Simulation summary

L10 VPt, (001) plane strained biaxially by +1% by r²SCAN (remark: without LO-TO splitting) -> highest zone-center phonon frequency 226 cm-1
BaGa2B2O7 (#155) by GGA-PBEsol (remark: without LO-TO splitting) -> highest zone-center phonon frequency 1242 cm-1
ordered Ga0.2Al0.8N (#71), uniaxial strain ∥ [010]: +3% by GGA-PBEsol (remark: without LO-TO splitting) -> highest zone-center phonon frequency 780 cm-1
Ag2InSnSb2 (#160), uniaxial strain ∥ [0001]: -1.5% by PET-OMat-S (machine-learned potential) (remark: without LO-TO splitting) -> highest zone-center phonon frequency 122 cm-1
Ti2Pt2GeSi (#160) by r²SCAN (remark: without LO-TO splitting) -> highest zone-center phonon frequency 328 cm-1
Cs2SrGe2Se2S2 (#12), same cell size and shape as Cs2SrSn2Se2S2 by r²SCAN (remark: without LO-TO splitting) -> highest zone-center phonon frequency 318 cm-1
Zr3SnO8 (#215) by LDA (remark: without LO-TO splitting) -> highest zone-center phonon frequency 709 cm-1
HfVCS (P-6m2) by PET-MAD-S 1.6 (machine-learned potential) (remark: without LO-TO splitting) -> highest zone-center phonon frequency 604 cm-1